When cerium-doped tetragonal-phase ZrO2 (P42/nmc), doping level 6.25% of cation sites (coherent with the (001) plane of the polar phase at -1% biaxial strain, in its own most stable orientation, one SQS supercell (Zr30Ce2O64)) is calculated with r2SCAN+rVV10, the Ce effective coordination number is 7.5, the mean bond length at Ce sites is 2.287 angstrom, the Zr effective coordination number is 6.7, the mean bond length at Zr sites is 2.153 angstrom, the O effective coordination number is 3.3 and the mean bond length at O sites is 2.160 angstrom.
When HfO2 in the polar orthorhombic Pca2_1 structure with Ce replacing 6.25% of the cations, the dopants filling adjacent (001) cation planes of the polar phase in turn (Hf30Ce2O64 supercell, zero stress) is calculated with r2SCAN+rVV10, the Ce effective coordination number is 6.7, the mean bond length at Ce sites is 2.256 angstrom, the Hf effective coordination number is 6.8, the mean bond length at Hf sites is 2.134 angstrom, the O effective coordination number is 3.4 and the mean bond length at O sites is 2.138 angstrom.
We ran r2SCAN+rVV10 on cerium-doped tetragonal-phase Hf0.5Zr0.5O2 (P42/nmc), doping level 6.25% of cation sites (coherent with the (111) plane of the polar phase at +1% biaxial strain, in its own most stable orientation, one SQS supercell (Hf15Zr15Ce2O64)) and found that its Ce effective coordination number is 7.5, its mean bond length at Ce sites is 2.295 angstrom, its Hf effective coordination number is 6.4, its mean bond length at Hf sites is 2.138 angstrom, its Zr effective coordination number is 6.5 and its mean bond length at Zr sites is 2.155 angstrom.
When the polar Pca2₁ phase of Hf0.5Zr0.5O2 with 25 cat.% Ce (fully relaxed, single Hf12Zr12Ce8O64 SQS) is calculated with r2SCAN+rVV10, the Ce effective coordination number is 6.8, the mean bond length at Ce sites is 2.278 angstrom, the Hf effective coordination number is 6.7, the mean bond length at Hf sites is 2.139 angstrom, the Zr effective coordination number is 6.7 and the mean bond length at Zr sites is 2.155 angstrom.
When cerium-doped tetragonal-phase ZrO2 (P42/nmc), doping level 12.5% of cation sites (fully relaxed, single Zr28Ce4O64 SQS) is calculated with r2SCAN+rVV10, the Ce effective coordination number is 7.5, the mean bond length at Ce sites is 2.295 angstrom, the Zr effective coordination number is 6.7, the mean bond length at Zr sites is 2.162 angstrom, the O effective coordination number is 3.4 and the mean bond length at O sites is 2.177 angstrom.
We ran r2SCAN+rVV10 on the polar Pca2₁ phase of ZrO2 with 12.5 cat.% Ce ((001) thin film under +2% biaxial strain, one quasirandom Zr28Ce4O64 supercell) and found that its Ce effective coordination number is 6.7, its mean bond length at Ce sites is 2.286 angstrom, its Zr effective coordination number is 6.5, its mean bond length at Zr sites is 2.159 angstrom, its O effective coordination number is 3.3 and its mean bond length at O sites is 2.171 angstrom.
We ran r2SCAN+rVV10 on the polar Pca2₁ phase of ZrO2 with 3.12 cat.% Ce (fully relaxed, single Zr31CeO64 SQS) and found that its Ce effective coordination number is 6.7, its mean bond length at Ce sites is 2.261 angstrom, its Zr effective coordination number is 6.8, its mean bond length at Zr sites is 2.148 angstrom, its O effective coordination number is 3.4 and its mean bond length at O sites is 2.149 angstrom.
When cerium-doped tetragonal-phase Hf0.5Zr0.5O2 (P42/nmc), doping level 9.38% of cation sites (fully relaxed, single Zr15Hf14Ce3O64 SQS) is calculated with r2SCAN+rVV10, the Ce effective coordination number is 7.7, the mean bond length at Ce sites is 2.301 angstrom, the Hf effective coordination number is 6.5, the mean bond length at Hf sites is 2.139 angstrom, the Zr effective coordination number is 6.8 and the mean bond length at Zr sites is 2.162 angstrom.
We ran r2SCAN+rVV10 on tetragonal (P42/nmc) HfO2 with Ce on 12.5% of the cation sites, with the dopants filling adjacent cation planes in turn, normal to the polar phase's b axis (stress-free, Hf28Ce4O64 cell) and found that its Ce effective coordination number is 7.8, its mean bond length at Ce sites is 2.301 angstrom, its Hf effective coordination number is 6.5, its mean bond length at Hf sites is 2.140 angstrom, its O effective coordination number is 3.3 and its mean bond length at O sites is 2.160 angstrom.
When Ce:Hf0.5Zr0.5O2 in the antipolar Pbca phase, 3.12 cation% Ce (fully relaxed, single Zr16Hf15CeO64 SQS) is calculated with r2SCAN+rVV10, the Ce effective coordination number is 6.8, the mean bond length at Ce sites is 2.260 angstrom, the Hf effective coordination number is 6.9, the mean bond length at Hf sites is 2.137 angstrom, the Zr effective coordination number is 6.8 and the mean bond length at Zr sites is 2.149 angstrom.
When Al,Ce-codoped polar orthorhombic (Pca2_1) Hf0.5Zr0.5O2 with Al on 12.5% and Ce on 6.25% of the cation sites and compensating vacancies on 3.12% of the O sites (fully relaxed, single Hf13Zr13Al4Ce2O62 SQS) is calculated with r2SCAN+rVV10, the Ce effective coordination number is 6.7, the mean bond length at Ce sites is 2.275 angstrom, the O effective coordination number is 3.2 and the mean bond length at O sites is 2.096 angstrom.
We ran r2SCAN+rVV10 on cerium-doped o-HfO2 (Pbcn), dopant content 12.5% of cation sites (fully relaxed, single Hf28Ce4O64 SQS) and found that its Ce effective coordination number is 6.0, its mean bond length at Ce sites is 2.249 angstrom, its Hf effective coordination number is 5.8, its mean bond length at Hf sites is 2.084 angstrom, its O effective coordination number is 2.9 and its mean bond length at O sites is 2.097 angstrom.